Calculated properties

Q: What does RPBE on rescaled r2SCAN geometries give for a freestanding (010) thin film (t = 0.5 nm) of nickel monosilicide (NiSi) [Pnma, orthorhombic] (3-layer slab) (remark: not checked against measurements)?
A: The per-atom excess energy E_exc vs. bulk (0 K) is 0.487 eV per atom and the excess energy normalized by the nominal surface area at 0 K is 1.59 J/m2.

Task: estimate the RPBE on rescaled r2SCAN geometries result for a freestanding (110) thin film (t = 0.45 nm) of molybdenum disilicide (MoSi2) [I4/mmm, tetragonal] (2-layer slab) (remark: not checked against measurements).
Answer: per-atom excess energy E_exc vs. bulk (0 K) 0.736 eV per atom and excess energy normalized by the nominal surface area at 0 K 1.96 J/m2